According to PBE0-D3(BJ), the gas-phase reaction PI → P + I has a P-L bond length in the reactant (L = leaving ligand, bound through I) of 2.370 Å, a cumulative Wiberg-Mayer bond order of the leaving ligand to the remaining fragment of 1.35, a relaxed force constant of the cleaved bond, before cleavage of 214 N/m, a total Bader charge of the departing ligand in the reactant complex of -0.14 e and an electronic bond dissociation energy without fragment relaxation of 255 kJ mol⁻¹. According to PBE0-D3(BJ), the gas-phase reaction PI3 → PI2 + I has a P-L bond length in the reactant (L = leaving ligand, bound through I) of 2.448 Å, a cumulative Wiberg-Mayer bond order of the leaving ligand to the remaining fragment of 0.99, a relaxed force constant of the cleaved bond, before cleavage of 157 N/m, a total Bader charge of the departing ligand in the reactant complex of -0.13 e and an electronic bond dissociation energy without fragment relaxation of 214 kJ mol⁻¹.